Calculated properties

4H-SiC, Mo(i) defect, 4H polytype, charge +3, spin 3/2, about C3v symmetry, nucleus: Si with 4 C at 1.88 to 1.91 Å, 3.69 Å from the atom with the most spin, mean of 3 alike
functional: PBEsol on HSE06 geometries
remark: the ground state is unsure; the isotropic part lacks core polarization
²⁹Si a_iso: -3.45 MHz
²⁹Si anisotropic hyperfine parameter b (with A∥ = a + 2b): -0.59 MHz

alpha-quartz SiO2, C(Si)–S(O), charge -1, spin 1/2, about C1 symmetry, nucleus: Si with 4 O at 1.60 to 1.62 Å, 2.71 Å from the atom with the most spin
functional: DD-PBE0 on HSE06 geometries
remark: a lower, rearranged state exists; the isotropic part lacks core polarization
²⁹Si a_iso: -7.69 MHz
²⁹Si anisotropic hyperfine parameter b (with A∥ = a + 2b): -1.80 MHz

c-Si, Pt(Si)–Na(i), charge 0, spin 1/2, about C1 symmetry, nucleus: Si with 4 Si at 2.35 to 2.50 Å and 1 Na at 2.74 Å, 3.89 Å from the atom with the most spin
functional: PBEsol on HSE06 geometries
remark: the ground state is unsure; the isotropic part lacks core polarization
²⁹Si a_iso: -20.2 MHz
²⁹Si anisotropic hyperfine parameter b (with A∥ = a + 2b): -2.94 MHz

HfSiO4 (I41/amd), Fe(Hf) defect, charge 0, spin 3, about C1 symmetry, nucleus: Si with 4 O at 1.59 to 1.67 Å, 3.28 Å from the atom with the most spin
functional: PBEsol on HSE06 geometries
remark: the ground state is unsure; not a gapped ground state in this method; the isotropic part lacks core polarization
²⁹Si a_iso: 3.27 MHz
²⁹Si anisotropic hyperfine parameter b (with A∥ = a + 2b): -0.33 MHz

β-Si3N4, Mg(Si)–Ti(Si), charge -1, spin 1/2, about C1 symmetry, nucleus: Si with 4 N at 1.72 to 1.74 Å, 1.74 Å from the atom with the most spin, the lower in isotropic coupling's size of 2 such
functional: DD-PBE0 on HSE06 geometries
remark: the isotropic part lacks core polarization
²⁹Si a_iso: 28.1 MHz
²⁹Si anisotropic hyperfine parameter b (with A∥ = a + 2b): 0.41 MHz

zincblende SiGe (F-43m), Co(Si) defect, an ordered alloy, charge -1, spin 1, about Cs symmetry, nucleus: Si with 4 Ge at 2.39 to 2.41 Å, 3.93 Å from the atom with the most spin, mean of 4 alike
functional: DD-PBE0 on HSE06 geometries
remark: the isotropic part lacks core polarization
²⁹Si a_iso: -10.0 MHz
²⁹Si anisotropic hyperfine parameter b (with A∥ = a + 2b): -1.32 MHz